Simulation summary

Formula & Space group & System & Functional & Remark & Result \\
\hline
tetragonal LuZrSb & #139 & (100) surface, 4.3 Å film & PBE & - & avg. NN distance r_NN 3.031 Å; separation of the film's two opposite outermost atomic planes 2.418 Å; minimum interatomic distance 3.024 Å \\
eskolaite (Cr₂O₃) & - & Zn substituting for Cr (Zn_Cr), 1 in 16 & PBEsol & doubtful: the moment doesn't fit the electron count, so bands are partly filled on this k-mesh & total magnetic moment per cell 2.296 μB; largest atomic spin magnetic moment 2.135 μB \\
In4ScAlN6 & P3m1 & - & r2SCAN & - & calculated band gap 1.03 eV \\
InGaNAs & P3m1 & (11-20) surface, 5.6 Å film & LDA & - & EA 4.77 eV \\
antifluorite K₂Se & - & neutral interstitial Se (Seᵢ), 24-atom cell & LDA & - & maximum host-atom displacement 0.496 Å \\
orthorhombic Fe₂SeTe & #59 & (100) surface, 7.8 Å film & vdW-DF-cx & - & magnetic moment 0.66 μB per atom \\
InSe & P-1 & - & PBE+D3(BJ) & - & volume per atom 25.7 A^3/atom \\
Ba3Sc2O6 & I4/mmm & (101) surface, 12.1 Å film & PBEsol & - & specific surface energy 0.74 J/m2 \\
orthorhombic Si₄C₃Ge & #38 & As substituting for Ge (As_Ge), 1 in 4 & PBEsol & - & electronic DOS in a window of about ±0.4 eV centered on the Fermi energy 0.107 states/eV per atom \\
monoclinic AlInPAs & #6 & - & PBEsol & - & average nearest-neighbor distance around In (CN = 4) 2.572 Å; average nearest-neighbor distance around Al (CN = 4) 2.431 Å \\
orthorhombic Ti₃VO₈ & #65 & neutral vacancy on the O sublattice (v_O) (site 2 of 3), 24-atom cell & PBEsol & - & total magnetic moment per cell 3.95 μB; largest atomic spin magnetic moment 1.105 μB \\
V2CB & - & (110) film, about 8 Å thick ({100} on the underlying cubic axes), with Ti for the outermost V & PBEsol & - & workfunction 4.60 eV \\